CdSnN2 (cadmium tin nitride) (R-3m) was studied in GGA-PBEsol, where its volume equals 13 Å³ per atom.

Within MS0, GaIn2BP4 (Amm2) is found to have a volume of 20 Å³ per atom.

Within HSE12, MgHfZn2 (Fm-3m) is found to have a volume of 18 Å³ per atom.

Within GGA-PBEsol, BaMg2Zn2 (I4/mmm) is found to have a volume of 25 Å³ per atom.

MgZnO2 (I41/amd) (-2.25% biaxial strain in the (001) plane) was studied in WC, where its volume equals 9 Å³ per atom.

Ba2IrZnO6 (Fm-3m) (biaxial ε_∥ = -2%, (001) plane) was studied in PET-OMat-S (machine-learned potential) (remark: not the ground state), where its volume equals 14 Å³ per atom.

Within GGA-PBEsol, LaAs2O4I (P4/mmm) is found to have a volume of 16 Å³ per atom.

Within r²SCAN, CdPbO3 (R-3) is found to have a volume of 14 Å³ per atom.

Within PET-MAD-S 1.6 (machine-learned potential), RbLiCdS2 (P3m1) is found to have a volume of 25 Å³ per atom.

Ga2PN (P4/mmm) (biaxial ε_∥ = -2.4%, (001) plane) was studied in PET-OMAD-S (machine-learned potential), where its volume equals 13 Å³ per atom.

Within MS-PBEl, AgBGeO4 (I-4) is found to have a volume of 12 Å³ per atom.

In4PBiSb2 (Amm2) was studied in HISS, where its volume equals 33 Å³ per atom.